First-principles data

* Al4Co3Ni5 (P3m1, no. 156): BEEF-vdW density of states within about 0.4 eV of the Fermi level 0.892 states/eV per atom, spin polarisation near the Fermi level -40.02 %, largest spin moment on one atom 1.572 μB
* Pb4BiSbBr2 (Cmmm): r2SCAN meta-GGA density of states within about 0.4 eV of the Fermi level 0.295 states/eV per atom, energy relative to the P2/m order 127.3 meV/atom
* AgNiPd4Sn2 (P4/nmm, no. 129), lattice fixed to that of Pd4AgAuSn2: TPSS density of states within about 0.4 eV of the Fermi level 0.588 states/eV per atom
* Mo4Pt4Ru4TaW3 (Immm, no. 71), -3% equibiaxial strain in (001): HSE06 hybrid DFT density of states within about 0.4 eV of the Fermi level 0.483 states/eV per atom, energy relative to the unstrained cell 50.74 meV/atom, mean in-plane stress, positive in tension -18.65 GPa
* CoGa2MgSr (P4/mmm, no. 123), AFM, alternating (110) planes: DFT (PBEsol) (remark: doubtful: the average over energy may be far from the value at the Fermi level itself, and can even change the other way) density of states within about 0.4 eV of the Fermi level 0.587 states/eV per atom
* NTa8 (P4_2/mnm, no. 136): r2SCAN meta-GGA density of states within about 0.4 eV of the Fermi level 0.753 states/eV per atom, shear modulus (Hill average) 82.24 GPa, Young's modulus (Hill average) 220.0 GPa, elastic constant C11 352.8 GPa, elastic constant C12 140.3 GPa, elastic constant C13 180.8 GPa
* CoSSe (Pmn2_1, no. 31), NSP calculation: r2SCAN meta-GGA density of states within about 0.4 eV of the Fermi level 0.770 states/eV per atom
* Al8Gd2Ge4HgPt (C2/m, no. 12): r2SCAN meta-GGA density of states within about 0.4 eV of the Fermi level 0.218 states/eV per atom, spin polarisation near the Fermi level 3.97 %, largest spin moment on one atom 7.111 μB